When the (11-20) surface of SbAs (space group R3m) (10.1 Å film) is calculated with r2SCAN+D4, the EA is 4.6 eV.
Measurements on Cu2O (Pn-3m) find an electron affinity of 3.1 eV (approximate value). When the (111) surface of Cu2O (space group Pn-3m) (4.9 Å film) is calculated with HSE03, the EA is 4.1 eV.
We ran r2SCAN+rVV10 on a freestanding sheet of BiSb₃SeTe₅ (space group Cm) (1 monolayer) and found that its EA is 4.2 eV.
When the (010) ordered GeS₀.₂Te₀.₈ surface (space group Cm) (6.1 Å slab) is calculated with HSE06@PBE, the EA is 4.1 eV.
We ran PBEsol on the (110) chalcopyrite CuGaS₂ surface (5.6 Å slab) and found that its EA is 4.6 eV.
When the (010) HfSiO₄ surface (space group Cmmm) (6.5 Å slab) is calculated with LDA, the EA is 5.7 eV.
We ran AM05 on neutral V_S in a sheet of MoS₂ (periodic cell with 36 atoms) and found that its EA is 4.7 eV.
When a freestanding sheet of HfSn₂S₆ (space group C2/m) (2 monolayers) is calculated with r2SCAN, the EA is 5.6 eV.
When the (100) InGa₂As₃ surface (space group I-4m2) (6.2 Å slab) is calculated with rVV10, the EA is 4.6 eV.
When the (010) surface of Pb3HgSeTe3 (space group Amm2) (12.1 Å film) is calculated with PBE, the EA is 3.6 eV.
We ran HSE06 on the (110) beta-HgS surface (space group F-43m) (8.3 Å slab) and found that its EA is 4.6 eV.
When the (11-20) CuPt-ordered GaP₀.₅As₀.₅ surface (7.8 Å slab) is calculated with revPBE, the EA is 3.8 eV.
When a sheet of WSSe (space group P-3m1) (3 layers) is calculated with LDA (remark: doubtful), the EA is 3.9 eV.
We ran PBE+D3(BJ) on a sheet of 3R-MoSSe (space group R3m) (2 layers) (remark: doubtful) and found that its EA is 3.6 eV.
When CuI (F-43m) is measured, the electron affinity is 3 eV. When the (110) γ-CuI surface (space group F-43m) (8.4 Å slab) is calculated with PBEsol, the EA is 3.0 eV.
We ran HSE06 on a (110)-oriented film of InSb (around 9 angstroms thick, outermost antimony swapped out for nitrogen) and found that its EA is 5.0 eV.
We ran PBEsol on the (11-20) Sn₂PbSeTe₂ surface (space group P3m1) (6.6 Å slab) and found that its EA is 4.1 eV.
When Sc_Cr in a sheet of GeCrTe₃ (site fraction 1/6) is calculated with PBE, the EA is 4.6 eV.
We ran PBE on a freestanding sheet of ordered W₀.₅Mo₀.₅Se₁.₅Te₀.₂₅S₀.₂₅ (remark: doubtful) and found that its EA is 3.8 eV.
In experiments on LiNbO3 (R3c), the electron affinity is 1.5 eV. We ran PBE on the (11-20) ferroelectric LiNbO₃ surface (10.4 Å slab) and found that its EA is 3.5 eV.
When a freestanding sheet of ordered SnS₁.₅Se₀.₅ (space group Cm) (1 monolayer) is calculated with PBE0@PBE (remark: doubtful), the EA is 4.6 eV.
When the (010) Ga₂AlAs₂Sb surface (space group Cm) (6.3 Å slab) is calculated with PBEsol+D3, the EA is 4.7 eV.
As measured, LiI (Fm-3m) has an electron affinity of 1.4 eV. We ran RPBE on the (001) rock-salt LiI surface (14.8 Å slab) and found that its EA is 1.3 eV.
When the (001) ordered Na₂Zn₀.₅Cd₀.₅S₂ surface (space group I222) (10.9 Å slab) is calculated with r2SCAN, the EA is 2.3 eV.
We ran LDA on the (110) YScN₂ surface (space group P4/mmm) (4.7 Å slab) and found that its EA is 2.9 eV.
When a freestanding sheet of ordered Hf₀.₅Zr₀.₅S₀.₅SeTe₀.₅ is calculated with rev-vdW-DF2 (remark: doubtful), the EA is 5.0 eV.
We ran BLYP on the (010) ordered Sn₀.₅Ge₀.₅O₂ surface (space group Cmmm) (9.8 Å slab) and found that its EA is 6.0 eV.
When the (100) ordered Sn₀.₂Ge₀.₈ surface (space group C2/m) (hydrogen-terminated film, 18.2 Å thick) is calculated with r2SCAN, the EA is 4.2 eV.
We ran PBE on the (010) LiCoF₄ surface (space group P2₁/c) (4.8 Å slab) (remark: not the ground state) and found that its EA is 7.5 eV.
As measured, SnO2 (P42/mnm) has an electron affinity of 4.8 eV. When the (0001) surface of SnO2 (space group P3221) (6.4 Å film) is calculated with r2SCAN, the EA is 6.5 eV.
When the (100) surface of RbAuI3 (space group C2/m) (5.9 Å film) is calculated with PBEsol, the EA is 4.2 eV.
We ran PBEsol on the (010) surface of GaAl2Sb3 (space group Imm2) (6.5 Å film) and found that its EA is 4.6 eV.